DFT results

Within rev-vdW-DF2, subsurface interstitial H under the Al/Sc-terminated Al3Sc(111) surface (the most weakly bound atom of an adsorbed layer of 10.3 H atoms/nm² (9 per cell), with the others left on the surface, most stable site up to 2.15 Å deep) is found to have a H height above the topmost atoms of the clean surface of -0.74 Å, a nearest-neighbor H–Sc distance of 1.87 Å, a nearest-neighbor H–Al distance of 1.88 Å, a distance of the hydrogen atom from the nearest neighboring hydrogen atom of 2.13 Å, a distance between H and its nearest H neighbour in the adsorbed layer of 2.13 Å and a H Bader charge of -0.93 e. Within r2SCAN+rVV10, the reaction Si-H + H2O → Si-OH + H2 of one molecule with one Si-H bond in hydrogenated amorphous SiCN with 21 atomic percent hydrogen (simulated as Si46N32C26H28) (at one 1.48 Å bond picked as typical, with the attacked Si bonded to 1 H, 1 N and 2 C, and the leaving H to 1 Si, at the transition state) (remark: the glass is a bond-switching model) is found to have a partial-Hessian imaginary frequency (remaining host atoms fixed) of 1166 cm-1, a distance between the attacked Si and the leaving H of 1.71 Å, a d(Si–O) between the attacked atom and the O from the molecule of 1.84 Å, a distance between the O of the molecule and the transferred H of 1.33 Å and a H–H distance between the leaving and transferred atoms of 0.97 Å.